| compound | symmetry | system | theory | work function [eV] |
|---|---|---|---|---|
| C5 Ta1 Tc4 W1 Zr4 | Pma2 | (0 1 0) slab | DFT-PBEsol | 4.14 |
| O4 Rh1 Zn2 | Imma | (1 1 0) slab | DFT-r2SCAN | 5.42 |
| orthorhombic PtGe | - | (0 0 1) slab | DFT-r2SCAN | 4.76 |
| C1 Mn6 V3 | I4/mmm | (1 1 0) slab | DFT-r2SCAN | 4.51 |
| B9 Be1 Nb4 V12 | P4/mcc | (1 0 3) slab | DFT-r2SCAN | 4.26 |
| Pd2 Se1 | Pnma | (2 1 1) slab | DFT-r2SCAN | 5.10 |
| Ni2 Pd3 | P4/nmm | (0 0 1) slab | DFT-PBEsol | 5.14 |
| Fe1 Mn1 Si1 | Pnma | (1 1 2) slab | DFT-r2SCAN | 4.50 |
| Cr1 In2 Ti5 | I4/mcm | (2 1 1) slab | DFT-r2SCAN | 3.80 |
| Al1 Hf1 Li1 Pt1 | F-43m | (1 1 0) slab | DFT-r2SCAN | 3.23 |
| Mo4CH2 | Pbam | (1 0 1) slab | DFT-r2SCAN | 4.34 |
| Hf4Ta2ReC3N2 | P63/mmc | (10-12) surface | DFT-r2SCAN | 4.27 |